Calculated properties

Formula	Symmetry	System	Method	Remark	Result
AlGaIn₂O₆	R3	biaxially strained by -4.5% in the (0001) plane	DFT (PBEsol)	-	energy relative to the unstrained structure 58.68 meV/atom; average in-plane stress (σxx + σyy)/2 (tensile > 0) -19.54 GPa
AlGaIn₆S₈	Amm2	-	DFT (r2SCAN)	-	me* 0.41 m0
Ba₂HfO₄	I4/mmm	at p = 8 GPa	DFT (PBE)	-	cell parameter a 4.112 Å; length of lattice vector c 13.31 Å; crystal density 7.631 g/cm^3; mean NN distance 2.220 Å; maximum first-shell bond length around barium 2.910 Å; (V − V0)/V0 -6.049 %
ClHgP	R3m	-	PBE+D4	doubtful: it includes the strain energy of another functional's geometry	E_f -0.1 eV per atom
Al₂As₃Ga	P3m1	[1-100] axis strained uniaxially by +0.8%	DFT-LDA	-	volume per atom 22 Å³/atom
GaBAs2	P-4m2	-	DFT-LDA	-	volume per atom 18 Å³/atom
rutile NbO₂	P4₂/mnm	at p = 2 GPa	DFT (PBE)	-	DOS within ~0.2 eV of EF 0.531 states/eV per atom
Tl2CsScF6	I4/m	at 4 GPa	LAK	doubtful	hole conductivity effective mass (directional harmonic mean) 2.047 m0
GeO₃Sn	Amm2	-	DFT (PBEsol)	-	crystal density 6.002 g/cm^3; mean NN distance 1.968 Å; cell parameter a 3.951 Å; lattice parameter b 5.753 Å; length of lattice vector c 5.826 Å; average nearest-neighbor distance at the 5-coordinate Ge site 2.316 Å
ZrSiO4	I41/amd	-	DFT (r2SCAN)	doubtful	me* 3.21 m0
PtSb₂Zn	P-3m1	-	DFT-LDA	-	density of states at the Fermi energy 0.399 states/eV per atom; average Fermi velocity 6.178 10⁵ m/s
O₆Pb₂TiZr	P4mm	biaxially strained by -1.2% in the (110) plane	PET-MAD-S 1.6 (machine-learned potential)	-	volume per atom 13 Å³/atom
CsW2C6	Fd-3m	-	DFT (PBE)	doubtful: the average over energy may be far from the value at the Fermi level itself, and can even change the other way	DOS within ~0.4 eV of EF 0.276 states/eV per atom
TaNbO5	Pmc21	-1.2% biaxial strain in the (010) plane	DFT (PBEsol)	-	min. optical phonon freq. at Γ (imag. as negative) 54.64 cm⁻¹; mean high-frequency relative permittivity 4.293; polarization-averaged long-wavelength refractive index 2.072
I₃N₃Ni₂Sc₂	P-6m2	-	DFT (PBE)	-	DOS within ~0.2 eV of EF 0.309 states/eV per atom; spin polarization near the Fermi level 24.25 %; maximum site-projected spin moment 0.856 μB
Y2SiGeO7	Cm	-1% uniaxial strain along [010]	MACE-MPA-0 (machine-learned potential)	-	energy relative to the unstrained structure 0.372 meV/atom; uniaxial stress (tension positive) -0.840 GPa
L12 MnZn3	Pm-3m	-	DFT (PBE)	not the ground state; without LO-TO splitting	highest Γ-point phonon frequency 223 cm⁻¹
Ge2Bi2Te5	Cm	+2% biaxial strain in the (100) plane	DFT (PBEsol)	-	energy relative to the unstrained structure 7.255 meV/atom; average in-plane stress (σxx + σyy)/2 (tensile > 0) 1.689 GPa
W4C3	R-3m	-	DFT (PBEsol)	-	crystal density 16.40 g/cm^3; mean NN distance 2.128 Å; cell parameter a 3.015 Å; length of lattice vector c 29.76 Å; average W-site bond length (first coordination sphere) 2.154 Å
FeCo2Pt3Ni2	P4mm	-	MACE-MPA-0 (machine-learned potential)	-	elastic stiffness c44 118.6 GPa
SSeSn	-	ultrathin sheet, in-plane uniaxial ε = +2.25%, ⊥ shortest lattice translation	MS2	-	me* 0.37 m0
ErO₈V₂Y	I-4	biaxially strained by +1.5% in the (001) plane	MACE-MPA-0+D3(BJ) (machine-learned potential)	-	energy relative to the unstrained structure 4.466 meV/atom; average in-plane stress (σxx + σyy)/2 (tensile > 0) 3.917 GPa
AsAu₂O₈P	C2	-	DFT (PBEsol)	-	me* 3.05 m0
Ge4SSe2Te	Pm	-	rev-vdW-DF2	-	min. Se–1NN distance 2.580 Å; maximum first-shell bond length around selenium 2.617 Å